Simulation summary

r²SCAN predicts that La4Pd12Ge (space group Im-3m) has a PDOS(EF) of lanthanum 5d orbitals per eV per atom of La of 0.24, a PDOS(EF) of lanthanum 4f orbitals per eV per atom of La of 0.036, a PDOS(EF) of palladium 4d orbitals per eV per atom of Pd of 0.12, a PDOS(EF) of germanium 4s orbitals per eV per atom of Ge of 0.018 and a PDOS(EF) of germanium 4p orbitals per eV per atom of Ge of 0.66.

r²SCAN predicts that La₂Co₂Ge₂C (space group C2/m, #12) has a PDOS(EF) of lanthanum 5d orbitals per eV per atom of La of 0.46, a PDOS(EF) of lanthanum 4f orbitals per eV per atom of La of 0.087, a PDOS(EF) of cobalt 3d orbitals per eV per atom of Co of 0.67, a PDOS(EF) of germanium 4s orbitals per eV per atom of Ge of 0.018, a PDOS(EF) of germanium 4p orbitals per eV per atom of Ge of 0.29 and a PDOS(EF) of carbon 2p orbitals per eV per atom of C of 0.18.

r²SCAN gives BaYSn (space group P4/nmm, #129) a PDOS(EF) of barium 5d orbitals per eV per atom of Ba of 0.12, a PDOS(EF) of yttrium 4d orbitals per eV per atom of Y of 0.16, a PDOS(EF) of tin 5s orbitals per eV per atom of Sn of 0.002 and a PDOS(EF) of tin 5p orbitals per eV per atom of Sn of 0.029.

r²SCAN predicts that ScAgAuZn (space group F-43m, #216) has a PDOS(EF) of scandium 3d orbitals per eV per atom of Sc of 1.16, a PDOS(EF) of silver 4d orbitals per eV per atom of Ag of 0.061, a PDOS(EF) of gold 5d orbitals per eV per atom of Au of 0.081 and a PDOS(EF) of zinc 3d orbitals per eV per atom of Zn of 0.007.